DFT results

When the (0 1 0) facet of monoclinic CrNa2F4 (P21/c, #14) (4.7 Å thick film) is calculated with vdW-DF-C09, the EA is 1.62 eV.
We ran r²SCAN on a neutral Mo-on-Al antisite (site 5 of 5) in Mo2NiAl9 (P1) (36-atom cell) and found that its average nearest-neighbor outward relaxation at the defect site is -0.005 Å and its largest displacement of a host atom is 0.128 Å.
We ran HSEsol on trigonal In5AgY3 (P31m, #157) and found that its electronic density of states near the Fermi level (within about 0.4 eV) is 0.378 states/eV per atom.
We ran GGA-PBEsol on monoclinic WPO4F (C2/c, #15) and found that its crystal density is 5.312 g/cm^3, its mean NN distance is 1.665 Å and its average bond length from W to its 6 closest atoms is 1.982 Å.
When the (0 1 0) facet of monoclinic Sc3AsTe2 (C2/c, #15) (12.0 Å thick film) is calculated with GGA-PBEsol, the surface energy γ is 1.23 J/m2.
We ran HSE on a neutral Mn-on-As antisite in Sc3Zr3MnAs2 (P31m) (27-atom cell) and found that its electronic density of states near the Fermi level (within about 0.4 eV) is 0.671 states/eV per atom, its DOS spin polarization near E_F is 22.20 %, its M_tot per cell is 7.145 μB and its highest spin moment of any atom is 4.111 μB.
When a P substitutional on Se (site 5 of 8) in trigonal Sn4ZrS2Se8 (P3m1, #156) (sublattice concentration 1/24) is calculated with r2SCAN+D3(BJ), the lattice parameter along the a axis is 3.796 Å, the cell parameter along the c axis is 30.58 Å, the average distance from the dopant site to its 3 nearest neighbors is 2.580 Å and the atomic volume change ΔΩ/Ω_0 is -0.310 %.
When the (0 0 1) facet of orthorhombic MoTaSi (Pnma, #62) (8.0 Å thick film) is calculated with optB86b-vdW, the electronic density of states near the Fermi level (within about 0.2 eV) is 0.737 states/eV per atom.
We ran DFT-LDA on a Na substitutional on Fe (8-fold site) in triclinic Al2Fe3Si3 (P-1, #2) (sublattice concentration 1/18) and found that its highest spin moment of any atom is 0.390 μB.
We ran HSE on monoclinic Ga7InN7As (Pm, #6) and found that its electronic density of states near the Fermi level (within about 0.4 eV) is 0.042 states/eV per atom.
When monoclinic PbSr3Ge2Se8 (C2, #5) is calculated with GGA-PBEsol, the conduction-band effective mass is 0.58 mₑ.
We ran r²SCAN on an Al substitutional on Sn (5-fold site) in tetragonal Sn3Ir4MgSr2 (P-4m2, #115) (Al doping level: 8.33%) and found that its electronic density of states near the Fermi level (within about 0.4 eV) is 0.382 states/eV per atom.
We ran RS-DDH on a Se substitutional on O (site 2 of 3) in rhombohedral Mg3CaC4O12 (R32, #155) (sublattice concentration 1/24) and found that its calculated largest eigenvalue gap in the neighborhood of the Fermi level is 6.354 eV and its calculated electronic gap between occupied and empty levels is 6.354 eV.
When the (0 1 0) facet of monoclinic Ga3NPSb (Cm, #8) (3.7 Å thick film) is calculated with HSE, the calculated direct gap E_g,dir is 2.648 eV.
When a neutral vacancy on the O sublattice (next to 1 Sc) in rhombohedral ScLa3O6 (R-3, #148) (40 atoms per supercell) is calculated with SOGGA, the calculated largest eigenvalue gap in the neighborhood of the Fermi level is 2.955 eV and the calculated electronic gap between occupied and empty levels is 0.781 eV.
We ran r²SCAN on the (0 0 1) facet of monoclinic Cu3Ag4 (C2/m, #12) (22.6 Å thick film) and found that its electronic density of states near the Fermi level (within about 0.2 eV) is 0.291 states/eV per atom.
We ran rVV10 on a two-dimensional (2D) nanosheet of monoclinic ordered WS1.5Te0.5 (P2/m, #10) (1L) (remark: doubtful) and found that its hole conductivity effective mass (directional harmonic mean) is 3.398 mₑ.
We ran DFT-LDA on the (0 0 1) facet of orthorhombic Pt2Mo (Immm, #71) (8.3 Å thick film) and found that its electronic density of states near the Fermi level (within about 0.2 eV) is 0.895 states/eV per atom.
When the (1 0 0) facet of monoclinic ZnSr2NAs (P21/m, #11) (19.5 Å thick film) is calculated with rSCAN, the EA is 1.54 eV.
When a thin (110)-oriented layer of AgAuCaSr (around 8 angstroms thick, outermost silver swapped out for zinc) is calculated with HSE, the electronic density of states near the Fermi level (within about 0.2 eV) is 0.698 states/eV per atom.
When tetragonal ZnAg3Au12 (P4/mmm, #123) is calculated with GGA-PBEsol, the electronic density of states near the Fermi level (within about 0.4 eV) is 0.288 states/eV per atom.
When monoclinic W8ZnN9 (Cc, #9) (intermediate pair) is calculated with r2SCAN+SOC (remark: doubtful: it includes the strain energy of another functional's geometry), the pair interaction energy (negative = attractive) is 0.297 eV.
When a neutral vacancy on the C sublattice (site 1 of 2) in monoclinic CoTa6C3S6 (C2/m, #12) (32 atoms per supercell) is calculated with r²SCAN, the electronic density of states near the Fermi level (within about 0.4 eV) is 0.366 states/eV per atom, the DOS spin polarization near E_F is -5.95 %, the M_tot per cell is 3.04 μB and the highest spin moment of any atom is 1.772 μB.
We ran r²SCAN on a Se substitutional on Ga in zinc-blende GaP (Se doping level: 12.5%) (remark: doubtful) and found that its M_tot per cell is 0.312 μB and its highest spin moment of any atom is 0.071 μB.